Simulation summary

formula, symmetry, case, functional, remark, result, experimental value
orthorhombic Ba3Sr, No. 65, -, HISS, without LO-TO splitting, top optical phonon 80 cm-1, -
orthorhombic Ir2AuZn3, No. 65, -, optB86b-vdW, doubtful: it includes the strain energy of another functional's geometry, energy of formation -0.19 eV/atom, -
hexagonal AuAg4In3, No. 187, -, PBEsol, -, volume 19.6 Å³/atom, -
tetragonal InSn3, No. 139, -, AM05, doubtful: it includes the strain energy of another functional's geometry, energy of formation 0.00 eV/atom, -
triclinic Y3CuO6, No. 2, -, MACE-MPA-0 (machine-learned potential), -, bulk modulus 143 GPa, -
Rb2CaMgF6, Fm-3m, at 3 GPa, HISS, -, calculated smallest direct gap 10.68 eV, -
rhombohedral Ba2LaNbO6, No. 148, under biaxial strain of +0.8% in the (0001) plane, r2SCAN, -, lowest optical phonon at the zone centre (negative if imaginary) 51.00 cm⁻¹; mean electronic relative permittivity 4.486; long-wavelength refractive index (mean over directions) 2.118; birefringence (extraordinary less ordinary index) -0.026, -
tetragonal Lu2PtO2, No. 139, -, r2SCAN, -, density 11.83 g/cm³; mean distance to the nearest neighbour 2.370 Å; lattice constant a 3.687 Å; lattice constant c 11.91 Å; mean distance from the Lu site to its 4 nearest neighbours 2.165 Å, -
monoclinic Y2GaSi, No. 6, -, BEEF-vdW, -, volume 22.8 Å³/atom, -
LaGaO3, P63/mmc, -, r2SCAN, -, static permittivity 65.4, "LaGaO3 (orthorhombic, Pnma): static permittivity 25 (at 1 MHz)"
pyrite-type ZnSe2, No. 205, -, SCAN+rVV10, -, volume 20.6 Å³/atom, -
trigonal LaZrAg2Sb2, No. 164, -, HSE06, -, energy of formation -0.56 eV/atom, -
Co3CuAl2, P4mm, -3% biaxial strain in the (001) plane, PBEsol+DMFT, -, largest lasting moment of a d shell in the paramagnet 0.651 μB; largest instantaneous moment of a d shell 1.504 μB; mass enhancement of the quasiparticles 1.964, -
tetragonal ZrO2, -, "under uniaxial strain of +2% in the [001] direction, other dimensions fixed", PBEsol, -, "energy relative to the unstrained cell 3.938 meV/atom; uniaxial stress, positive in tension 5.497 GPa", -
cubic TaRu2Ti, No. 225, -, LDA, -, volume 14.6 Å³/atom, -
rhombohedral BeHgZn2S4, No. 160, under uniaxial strain of -1.5% in the [1-100] direction, r2SCAN, -, volume 19.5 Å³/atom, -
orthorhombic LaPd4Zn, No. 65, -, PBEsol, -, density of states within about 0.2 eV of the Fermi level 0.390 states/eV per atom, -
tetragonal MgLuNO, No. 123, -, HSE06, -, energy of formation -2.25 eV/atom, -
orthorhombic BaSr2O3, No. 71, -, LDA, -, hole mass (harmonic mean over directions) 1.971 m_e, -
tetragonal VAg, No. 129, under 16 GPa pressure, LDA, -, density of states within about 0.2 eV of the Fermi level 0.924 states/eV per atom; mean Fermi velocity 3.265 10⁵ m/s, -
orthorhombic NiAgAl, No. 63, keeping the NiCuAl lattice, PBEsol, without LO-TO splitting, top optical phonon 429 cm-1, -
trigonal HfZr4VN6, No. 156, -, r2SCAN, not the ground state; doubtful, density 8.219 g/cm³; mean distance to the nearest neighbour 2.232 Å; lattice constant a 3.200 Å; lattice constant c 15.46 Å; mean distance from the Zr site to its 6 nearest neighbours 2.277 Å, -
tetragonal La2NiP2, No. 139, under biaxial strain of -1.5% in the (100) plane, CHGNet 0.3.0 (machine-learned potential), -, volume 24.6 Å³/atom, -
orthorhombic BaAg2VS4, No. 23, -, r2SCAN, -, lattice constant a 6.602 Å; lattice constant b 7.078 Å; lattice constant c 8.085 Å; density 4.679 g/cm³; mean distance to the nearest neighbour 2.420 Å, -
cubic Y6Al2C, No. 225, -, PBEsol, -, volume 24.5 Å³/atom, -
monoclinic LaY2Cu3O6, No. 12, -, PBEsol, -, calculated band gap 2.53 eV, -
hexagonal Pt2Zn4AlSi, No. 187, -, r2SCAN, -, density of states within about 0.2 eV of the Fermi level 0.140 states/eV per atom, -
orthorhombic HgBe4Se4Te, No. 44, -, PBEsol, -, volume 19.9 Å³/atom, -
tetragonal CaPd2Ag4, No. 139, -, HSE06, -, energy of formation -0.27 eV/atom, -
rhombohedral Hf2TaZr3N6, No. 155, -, PBEsol, -, bulk modulus 284 GPa, -
monoclinic CsKSb2O4, No. 5, -, WC, -, mean electron mass 0.81 m_e, -
Ta5C2Ge2Sn, R3m, -, r2SCAN, -, energy of formation 0.25 eV/atom, -